{"formula": "amorphous InGaZnO4", "case": "O atom (bonded to 3 In and 1 Ga; 3.35 Å from the defect) at an O vacancy holding two H (charge +2; as one H on metal and a hydroxyl; the missing O was bonded to 3 In and 1 Ga; nearest metals In at 2.1 Å, In at 2.2 Å, Ga at 2.3 Å, In at 2.4 Å and Ga at 3.4 Å)", "xc": "HSE06 on r²SCAN geometries", "remark": "such values missed their lab check; a learned potential made the glass", "¹⁷O C_Q [MHz]": -2.19}